Calculations on LaTeF (space group P63/mmc, no. 194) with DFT-r2SCAN yield a magnetization M of 0.00 μB/atom.

With DFT-r2SCAN, we obtain for MgCoGa2 (space group Pnma, no. 62) a magnetization M of 0.00 μB/atom.

With DFT (LDA), we obtain for Li4(SO4)S (space group P-42m, no. 111) a magnetization M of 0.00 μB/atom.

With BEEF-vdW, we obtain for Pd6Ge2P (space group P-62m, no. 189) a magnetization M of 0.00 μB/atom.

With r2SCAN+rVV10, we obtain for Hf(HPO3)2 (space group P-3, no. 147) a magnetization M of 0.00 μB/atom.

Calculations on CoPt4CuAl2 (space group P4/mmm, no. 123) with DFT-r2SCAN yield a magnetization M of 0.00 μB/atom.

Calculations on Cs2ZnI4 (space group P21/m, no. 11) with r2SCAN+rVV10 yield a magnetization M of 0.00 μB/atom.

Calculations on BeAlB (space group F-43m) with r2SCAN+rVV10 yield a magnetization M of 0.00 μB/atom.

Calculations on HgInIO6 (space group P321) with HSE06+D3 yield a magnetization M of 0.00 μB/atom.

With r2SCAN+rVV10, we obtain for LaNiSi (space group I41md, no. 109) a magnetization M of 0.00 μB/atom.

Calculations on rock salt GdN with DFT-r2SCAN yield a magnetization M of 3.50 μB/atom. Experimentally, it has a saturation moment per atom of 3.3 μB (0 K).

Calculations on TlCa2BiO6 (space group R3) with DFT-r2SCAN yield a magnetization M of 0.00 μB/atom.

With DFT-PBE, we obtain for KTa3N5 (space group Cmcm, no. 63) a magnetization M of 0.00 μB/atom.

Calculations on ErCr4Ga4Al4 (space group I4/mmm, no. 139) with DFT-r2SCAN (remark: 4f moments left out) yield a magnetization M of 0.00 μB/atom.

With DFT-r2SCAN, we obtain for Ba2BiNiO6 (space group Fm-3m, no. 225) a magnetization M of 0.00 μB/atom.

Calculations on PaIr3 (space group Pm-3m, no. 221) with DFT-r2SCAN yield a magnetization M of 0.00 μB/atom.